DFT results

Crystal  Space group  Case  Functional  Result
orpiment (As₂S₃)  -  temperature: 600, bands: hse06, doping: 21  Boltzmann transport at a constant relaxation time (r2SCAN's bands fitted to HSE06's, with spin-orbit coupling)  n-type Seebeck coefficient S (CRTA, n = 10²¹ cm⁻³, T = 600 K) -123 uV/K; conductivity effective mass m*c at 600 K for an electron concentration of 10²¹ cm⁻³ 2.00 m₀; Fermi surface complexity factor at an electron concentration of 10²¹ cm⁻³ and 600 K 1.3; maximum n-type power factor at 600 K (τ = 10 fs) 23.7 μW/(cm K²); (S²σ)_max for electron doping along the highest-PF axis (CRTA, τ = 10 fs, T = 600 K) 25.5 μW/(cm K²); n-type PF_best/PF_worst at 600 K and the optimal doping for the best axis 1.2
Se₃Ti  P2₁/m  -  Boltzmann transport at a constant relaxation time (r2SCAN's bands fitted to HSE06's, with spin-orbit coupling)  n-type Seebeck coefficient S (CRTA, n = 10²¹ cm⁻³, T = 600 K) -112 uV/K; conductivity effective mass m*c at 600 K for a hole concentration of 10²¹ cm⁻³ 0.93 m₀; Seebeck coefficient at 600 K and a hole concentration of 10²¹ cm⁻³ in the constant relaxation time approximation 75 uV/K; n-type PF_best/PF_worst at 600 K and the optimal doping for the best axis 63.5; thermoelectric power factor (PF) anisotropy ratio, best/worst axis, with hole doping optimised for the best axis (T = 600 K) 49.3; Fermi surface complexity factor at an electron concentration of 10²¹ cm⁻³ and 600 K 10.2
L21 Fe₂SiTi  -  temperature: 600, doping: 21  a constant relaxation time in r2SCAN with spin-orbit coupling  n-type Seebeck coefficient S (CRTA, n = 10²¹ cm⁻³, T = 600 K) -246 uV/K; Seebeck coefficient at 600 K and a hole concentration of 10²¹ cm⁻³ in the constant relaxation time approximation 113 uV/K
PbRaSr₂Te₄  Cmmm  temperature: 600, bands: hse06, doping: 21  Boltzmann transport at a constant relaxation time (r2SCAN's bands fitted to HSE06's, with spin-orbit coupling)  n-type Seebeck coefficient S (CRTA, n = 10²¹ cm⁻³, T = 600 K) -70 uV/K; conductivity effective mass m*c at 600 K for an electron concentration of 10²¹ cm⁻³ 0.72 m₀; Fermi surface complexity factor at an electron concentration of 10²¹ cm⁻³ and 600 K 2.2; maximum n-type power factor at 600 K (τ = 10 fs) 16.7 μW/(cm K²); (S²σ)_max for electron doping along the highest-PF axis (CRTA, τ = 10 fs, T = 600 K) 35.9 μW/(cm K²); n-type PF_best/PF_worst at 600 K and the optimal doping for the best axis 8.3
Ba₃PbTe₄  Pmmm  temperature: 600, bands: hse06, doping: 21  Boltzmann transport at a constant relaxation time (r2SCAN's bands fitted to HSE06's, with spin-orbit coupling)  n-type Seebeck coefficient S (CRTA, n = 10²¹ cm⁻³, T = 600 K) -30 uV/K; conductivity effective mass m*c at 600 K for an electron concentration of 10²¹ cm⁻³ 0.38 m₀; Fermi surface complexity factor at an electron concentration of 10²¹ cm⁻³ and 600 K 1.5; maximum n-type power factor at 600 K (τ = 10 fs) 48.0 μW/(cm K²); (S²σ)_max for electron doping along the highest-PF axis (CRTA, τ = 10 fs, T = 600 K) 139.6 μW/(cm K²); n-type PF_best/PF_worst at 600 K and the optimal doping for the best axis 91.4
pyrite-type MgTe₂  -  temperature: 600, bands: hse06, doping: 21  Boltzmann transport at a constant relaxation time (r2SCAN's bands fitted to HSE06's, without spin-orbit coupling)  n-type Seebeck coefficient S (CRTA, n = 10²¹ cm⁻³, T = 600 K) -125 uV/K; conductivity effective mass m*c at 600 K for an electron concentration of 10²¹ cm⁻³ 1.18 m₀; Fermi surface complexity factor at an electron concentration of 10²¹ cm⁻³ and 600 K 2.9; maximum n-type power factor at 600 K (τ = 10 fs) 40.8 μW/(cm K²); (S²σ)_max for electron doping along the highest-PF axis (CRTA, τ = 10 fs, T = 600 K) 40.8 μW/(cm K²); n-type PF_best/PF_worst at 600 K and the optimal doping for the best axis 1.0
O₂Sc₂Se  I4/mmm  temperature: 600, bands: hse06, doping: 21  Boltzmann transport at a constant relaxation time (r2SCAN's bands fitted to HSE06's, with spin-orbit coupling)  n-type Seebeck coefficient S (CRTA, n = 10²¹ cm⁻³, T = 600 K) -106 uV/K; conductivity effective mass m*c at 600 K for an electron concentration of 10²¹ cm⁻³ 1.63 m₀; Fermi surface complexity factor at an electron concentration of 10²¹ cm⁻³ and 600 K 1.3; maximum n-type power factor at 600 K (τ = 10 fs) 22.6 μW/(cm K²); (S²σ)_max for electron doping along the highest-PF axis (CRTA, τ = 10 fs, T = 600 K) 33.8 μW/(cm K²); n-type PF_best/PF_worst at 600 K and the optimal doping for the best axis 518.7